Simulation summary

Na10O3Cl4 (space group I4/mmm); r²SCAN; Na–O nearest-neighbor distance: 2.22 angstrom; Na–Cl nearest-neighbor distance: 2.72 angstrom
C8H4Cu2IN5 (space group C2/c); r2SCAN+rVV10; C–H nearest-neighbor distance: 1.08 angstrom; C–N nearest-neighbor distance: 1.16 angstrom; N–N nearest-neighbor distance: 1.31 angstrom; C–C nearest-neighbor distance: 1.39 angstrom; Cu–N nearest-neighbor distance: 1.88 angstrom; Cu–I nearest-neighbor distance: 2.61 angstrom
MgLaRbBr6 (space group P-31c); r2SCAN+rVV10; Mg–Br nearest-neighbor distance: 2.69 angstrom; La–Br nearest-neighbor distance: 2.94 angstrom; Rb–Br nearest-neighbor distance: 3.37 angstrom
ScBa2O3Br (space group P4/nmm); r²SCAN; Sc–O nearest-neighbor distance: 1.96 angstrom; Ba–O nearest-neighbor distance: 2.63 angstrom; Ba–Br nearest-neighbor distance: 3.27 angstrom
CrCo2Ge (space group Fm-3m); r²SCAN; Co–Cr nearest-neighbor distance: 2.46 angstrom; Co–Ge nearest-neighbor distance: 2.46 angstrom
WRh5Pt2 (space group I4/mmm); r²SCAN; Rh–Rh nearest-neighbor distance: 2.66 angstrom; W–Rh nearest-neighbor distance: 2.66 angstrom; Pt–Pt nearest-neighbor distance: 2.72 angstrom
ScHfAg4 (space group P4/mmm); r²SCAN; Ag–Ag nearest-neighbor distance: 2.88 angstrom; Hf–Ag nearest-neighbor distance: 2.91 angstrom; Sc–Ag nearest-neighbor distance: 2.91 angstrom
BaBiAs (space group C2/m); r2SCAN+rVV10; As–As nearest-neighbor distance: 2.70 angstrom; Bi–As nearest-neighbor distance: 2.77 angstrom; Ba–As nearest-neighbor distance: 3.33 angstrom
CuCm2(SO4)2(TeO3)2 (space group P-1); r2SCAN+U; S–O nearest-neighbor distance: 1.46 angstrom; Te–O nearest-neighbor distance: 1.89 angstrom; Cu–O nearest-neighbor distance: 1.94 angstrom; Cm–O nearest-neighbor distance: 2.36 angstrom
C12H12CdN4O5S (space group P-1); r2SCAN+rVV10; O–H nearest-neighbor distance: 0.98 angstrom; N–H nearest-neighbor distance: 1.03 angstrom; C–H nearest-neighbor distance: 1.08 angstrom; C–O nearest-neighbor distance: 1.25 angstrom; C–N nearest-neighbor distance: 1.32 angstrom; C–C nearest-neighbor distance: 1.37 angstrom
Ba3Rb2Br8 (space group C2/m); r2SCAN+rVV10; Ba–Br nearest-neighbor distance: 3.16 angstrom; Rb–Br nearest-neighbor distance: 3.41 angstrom
Ga3Ti5 (space group P63/mcm); r²SCAN; Ti–Ga nearest-neighbor distance: 2.60 angstrom; Ti–Ti nearest-neighbor distance: 2.65 angstrom
Zn3CuPd2 (space group P-3m1); r²SCAN; Cu–Zn nearest-neighbor distance: 2.57 angstrom; Pd–Zn nearest-neighbor distance: 2.57 angstrom
Ir3CoY2Ge4 (space group P-4m2); r²SCAN; Ir–Ge nearest-neighbor distance: 2.42 angstrom; Co–Ge nearest-neighbor distance: 2.44 angstrom; Y–Ir nearest-neighbor distance: 3.17 angstrom
Y4IrAl3 (space group Pmm2); r²SCAN; Ir–Al nearest-neighbor distance: 2.61 angstrom; Al–Al nearest-neighbor distance: 2.67 angstrom; Y–Ir nearest-neighbor distance: 2.92 angstrom; Y–Al nearest-neighbor distance: 3.00 angstrom
SnP4 (space group P21/c); r²SCAN; P–P nearest-neighbor distance: 2.19 angstrom; Sn–P nearest-neighbor distance: 2.84 angstrom
CuYBaSe3 (space group Cmcm); r2SCAN+rVV10; Cu–Se nearest-neighbor distance: 2.45 angstrom; Y–Se nearest-neighbor distance: 2.81 angstrom; Ba–Se nearest-neighbor distance: 3.23 angstrom
Pb4Ag3F12 (space group Im-3); r²SCAN; Ag–F nearest-neighbor distance: 2.26 angstrom; Pb–F nearest-neighbor distance: 2.44 angstrom
FeCoSr4O8 (space group Cmmm); r2SCAN+U; Fe–O nearest-neighbor distance: 1.87 angstrom; Co–O nearest-neighbor distance: 1.90 angstrom; Sr–O nearest-neighbor distance: 2.48 angstrom
Tl2Sc2Gd2O (space group I4/mmm); r²SCAN; Sc–O nearest-neighbor distance: 2.22 angstrom; Gd–O nearest-neighbor distance: 2.68 angstrom; Sc–Tl nearest-neighbor distance: 3.08 angstrom
SnPd9V2 (space group P4/mmm); r²SCAN; V–Pd nearest-neighbor distance: 2.72 angstrom; Pd–Pd nearest-neighbor distance: 2.74 angstrom; Pd–Sn nearest-neighbor distance: 2.77 angstrom
Co4Tm3Ge13 (space group Pm-3n); r²SCAN; Co–Ge nearest-neighbor distance: 2.37 angstrom; Ge–Ge nearest-neighbor distance: 2.66 angstrom; Tm–Ge nearest-neighbor distance: 3.04 angstrom
C18H36I20N4 (space group P-1); r2SCAN+rVV10; C–H nearest-neighbor distance: 1.09 angstrom; C–N nearest-neighbor distance: 1.47 angstrom; N–I nearest-neighbor distance: 2.49 angstrom; I–I nearest-neighbor distance: 2.77 angstrom
Pd5PtSn4 (space group Immm); r²SCAN; Pd–Sn nearest-neighbor distance: 2.59 angstrom; Pt–Sn nearest-neighbor distance: 2.63 angstrom
In4RhMg (space group Pmma); r²SCAN; Rh–In nearest-neighbor distance: 2.64 angstrom; Mg–Rh nearest-neighbor distance: 2.67 angstrom
NiRh3 (space group I4/mmm); r²SCAN; Ni–Rh nearest-neighbor distance: 2.64 angstrom; Rh–Rh nearest-neighbor distance: 2.64 angstrom
In4PtRhSr2 (space group Amm2); r²SCAN; Rh–In nearest-neighbor distance: 2.77 angstrom; Pt–In nearest-neighbor distance: 2.80 angstrom; Sr–Rh nearest-neighbor distance: 3.02 angstrom; Sr–Pt nearest-neighbor distance: 3.06 angstrom
Rb4NaZn3F12 (space group Im-3m); r²SCAN; Zn–F nearest-neighbor distance: 1.90 angstrom; Na–F nearest-neighbor distance: 2.26 angstrom; Rb–F nearest-neighbor distance: 2.94 angstrom
Ba2PuO6H (space group P1); r2SCAN+U; O–H nearest-neighbor distance: 0.97 angstrom; Pu–O nearest-neighbor distance: 1.90 angstrom; Ba–O nearest-neighbor distance: 2.61 angstrom
Y12Co6Sn (space group Im-3); r²SCAN; Co–Co nearest-neighbor distance: 2.16 angstrom; Y–Co nearest-neighbor distance: 2.71 angstrom; Y–Sn nearest-neighbor distance: 3.49 angstrom
OsGd3 (space group Pnma); r²SCAN; Gd–Os nearest-neighbor distance: 2.76 angstrom
ordered Cs1.5Rb0.5AgAs (space group Pm); r2SCAN+rVV10; Ag–As nearest-neighbor distance: 2.53 angstrom; Rb–As nearest-neighbor distance: 3.64 angstrom; Cs–As nearest-neighbor distance: 3.65 angstrom; Cs–Rb nearest-neighbor distance: 3.69 angstrom